Task: estimate the r²SCAN result for the Ti_Al–S_Al pair (with S off-center) in cubic Al in Fm-3m (supercell size: 108 sites) (remark: this method missed its lab check on indium's pairs in Cu and Ag; may include binding to the vacancy beside S; the interaction reaches far, so further shells and periodic images may matter).
Answer: binding energy of the lowest-energy configuration found (positive = attractive) 0.241 eV

Q: What does RPBE on r2SCAN+rVV10 geometries give for one Re atom on free-standing monolayer 1T-HfS2 with two S vacancies, one in each face and as close as they can be (remark: the same calculation in r2SCAN+rVV10 missed its lab check; a second code binds it more weakly)?
A: The adsorption energy at the most stable site, relative to the isolated atom (positive = bound) is 4.67 eV and the ETS (through-sheet penetration, free atom = 0) is -3.44 eV.

Task: estimate the RPBE on r2SCAN+rVV10 geometries result for single Hf atom on suspended single-layer 1H-MoSe2 with one V_Se in the top face (remark: the same calculation in r2SCAN+rVV10 missed its lab check).
Answer: adsorption energy at the most stable site, relative to the isolated atom (positive = bound) 5.77 eV and energy at the global minimum site vs. adatom on the pristine sheet -4.30 eV

Q: What does RPBE on r2SCAN+rVV10 geometries give for one Pb atom on suspended graphene with a hexa-vacancy comprising one hexagonal ring (remark: the same calculation in r2SCAN+rVV10 missed its lab check)?
A: The adsorption energy at the most stable site, relative to the isolated atom (positive = bound) is 5.00 eV, the ETS (through-sheet penetration, free atom = 0) is -4.98 eV, the energy at the global minimum site vs. adatom on the pristine sheet is -5.02 eV and the transition-state energy for passing through the sheet, relative to an adatom on the pristine sheet is -5.01 eV.

Task: estimate the rev-vdW-DF2 on r2SCAN+rVV10 geometries result for In single atom on freestanding graphene with a V6 hole (one C6 ring removed) edged by 6 substitutional N atoms (remark: the same calculation in r2SCAN+rVV10 missed its lab check).
Answer: adsorption energy at the most stable site, relative to the isolated atom (positive = bound) 3.91 eV, ETS (through-sheet penetration, free atom = 0) -3.61 eV, energy at the global minimum site vs. adatom on the pristine sheet -2.97 eV and transition-state energy for passing through the sheet, relative to an adatom on the pristine sheet -2.67 eV

Q: What does RPBE on rescaled r2SCAN geometries give for a pair of substitutional silicon (replacing copper) and interstitial nitrogen atoms in cubic Cu in Fm-3m (separated by 4.04 Å, 1 host atom adjacent to both, 6 Cu around N, 108-site supercell) (remark: not checked against measurements; may not be converged with the k-mesh)?
A: The pair binding energy (positive when binding is favorable) is 0.010 eV.

Q: What does rev-vdW-DF2 on r2SCAN+rVV10 geometries give for one Li atom on freestanding single-layer graphene hosting a DV(555-777) defect (remark: the same calculation in r2SCAN+rVV10 missed its lab check)?
A: The adsorption energy at the most stable site, relative to the isolated atom (positive = bound) is 2.49 eV, the ETS (through-sheet penetration, free atom = 0) is 0.37 eV, the energy at the global minimum site vs. adatom on the pristine sheet is -1.18 eV and the transition-state energy for passing through the sheet, relative to an adatom on the pristine sheet is 1.68 eV.

Task: estimate the RPBE on r2SCAN+rVV10 geometries result for Pd adatom on suspended single-layer 1H-MoS2 with a single Nb_Mo substitution (remark: the same calculation in r2SCAN+rVV10 missed its lab check).
Answer: adsorption energy at the most stable site, relative to the isolated atom (positive = bound) 1.92 eV, ETS (through-sheet penetration, free atom = 0) 3.56 eV, energy at the global minimum site vs. adatom on the pristine sheet -0.40 eV and transition-state energy for passing through the sheet, relative to an adatom on the pristine sheet 5.08 eV

Task: estimate the r2SCAN+rVV10 result for one Zn atom on suspended single-layer 1T-HfS2 with a closest-spaced pair of V_S, one per face (remark: this method missed its lab check).
Answer: adsorption energy at the most stable site, relative to the isolated atom (positive = bound) 1.14 eV, ETS (through-sheet penetration, free atom = 0) -0.26 eV, ΔE at the most stable site vs. bulk Zn 0.54 eV, E_f of the penetration transition state (μ_Zn = bulk Zn) 1.43 eV, energy at the global minimum site vs. adatom on the pristine sheet -0.96 eV and transition-state energy for passing through the sheet, relative to an adatom on the pristine sheet -0.07 eV

Task: estimate the RPBE on r2SCAN+rVV10 geometries result for isolated Nb atom on suspended pristine single-layer h-BN (remark: the same calculation in r2SCAN+rVV10 missed its lab check).
Answer: adsorption energy at the most stable site, relative to the isolated atom (positive = bound) 0.47 eV and ETS (through-sheet penetration, free atom = 0) 3.81 eV

Q: What does r2SCAN+rVV10 give for isolated Ta atom on substrate-free single-layer h-BN with a 21.8° misorientation tilt boundary of pentagons and heptagons having homonuclear B-B bonds (remark: this method missed its lab check)?
A: The adsorption energy at the most stable site, relative to the isolated atom (positive = bound) is 1.88 eV, the ETS (through-sheet penetration, free atom = 0) is 0.18 eV, the ΔE at the most stable site vs. bulk Ta is 6.42 eV, the E_f of the penetration transition state (μ_Ta = bulk Ta) is 8.48 eV, the energy at the global minimum site vs. adatom on the pristine sheet is -1.08 eV and the transition-state energy for passing through the sheet, relative to an adatom on the pristine sheet is 0.98 eV.

Q: What does r2SCAN+rVV10 give for one aluminum atom on an unsupported 1T-phase TiS2 monolayer with one sulfur vacancy on the upper side (remark: this method missed its lab check; a site away from the opening is lower)?
A: The adsorption energy at the most stable site, relative to the isolated atom (positive = bound) is 3.36 eV, the ΔE at the most stable site vs. bulk Al is 0.37 eV and the energy at the global minimum site vs. adatom on the pristine sheet is 0.16 eV.

Q: What does rev-vdW-DF2 on r2SCAN+rVV10 geometries give for one S atom on free-standing graphene with a divacancy (remark: barely checked against measurements)?
A: The adsorption energy at the most favorable site (isolated-atom reference, positive if exothermic) is 5.70 eV.

Q: What does rev-vdW-DF2 on r2SCAN+rVV10 geometries give for single Na atom on freestanding pristine monolayer 1T-TiS2 (remark: the same calculation in r2SCAN+rVV10 missed its lab check)?
A: The adsorption energy at the most stable site, relative to the isolated atom (positive = bound) is 2.82 eV and the ETS (through-sheet penetration, free atom = 0) is 1.47 eV.

Task: estimate the r2SCAN+rVV10 result for one iridium atom on an unsupported 1T-phase PtSe2 monolayer with one selenium vacancy on the upper side (remark: this method missed its lab check).
Answer: adsorption energy at the most stable site, relative to the isolated atom (positive = bound) 5.72 eV, ΔE at the most stable site vs. bulk Ir 1.87 eV and energy at the global minimum site vs. adatom on the pristine sheet -1.89 eV

Q: What does rev-vdW-DF2 on r2SCAN+rVV10 geometries give for Au single atom on freestanding graphene with a V6 hole (one C6 ring removed) edged by 6 substitutional N atoms (remark: the same calculation in r2SCAN+rVV10 missed its lab check)?
A: The adsorption energy at the most stable site, relative to the isolated atom (positive = bound) is 2.30 eV and the energy at the global minimum site vs. adatom on the pristine sheet is -1.93 eV.